Computed values

Crystal & Space group & Method & Computed lowest direct bandgap [eV] & Quasi-particle pole strength at the valence band top & Quasi-particle pole strength at the conduction band bottom & Computed band gap in the presence of spin-orbit coupling [eV] & Computed min. direct gap (incl. SOC) [eV] & experiment \\
\hline
indium selenide (In$_{2}$Se$_{3}$) & No. 164 & GW (G₀W₀@HSE06) & 1.60 & 0.77 & 0.80 & 0.92 & 1.57 & In2Se3 (phase not stated): smallest direct gap 1.42 eV (direct); In2Se3 (α): band gap 1.35 eV \\